First-principles data

ordered InAl0.5Ga0.5O3 (R3)
functional: LDA
effective mass of electrons: 0.23 mₑ

(11-20)-oriented LiAgCl2 surface (R3m), film thickness 8.0 Å
functional: LDA
valence band maximum below the vacuum level: 6.8 eV

(100)-oriented Ga2BAsSb2 surface (Imm2), film thickness 5.9 Å
functional: LDA
density of electronic states g(E) within roughly 0.2 eV on either side of the Fermi level: 0.227 states/eV per atom

(001)-oriented perovskite cadmium metastannate surface, film thickness 8.3 Å
functional: GGA-PBE
surface energy: 1.0 J m⁻²

zincblende gallium arsenide (F-43m), Al incorporated on the Ga sublattice (AlGa), on 1 of 16 sublattice sites
functional: HSE06@PBE
theoretical largest energy gap near the Fermi level: 1.204 eV
theoretical HOMO-LUMO gap: 1.204 eV
experiment: undoped GaAs (zincblende, F-43m): band gap = 1.4 eV

(11-20)-oriented ordered Hg0.5Zn0.5O surface (P3m1), film thickness 6.8 Å
functional: GGA-PBE
electron affinity (EA): 5.0 eV

PbSbAsO6 (P312)
functional: GGA-PBEsol
B0: 113 GPa

ZrO2 (Ccce), neutral Zr vacancy, under +2% of biaxial strain in the (110) plane, 24-atom cell
functional: r²SCAN
total magnetic moment per cell: 4 μ_B
highest spin moment of any atom: 0.598 μ_B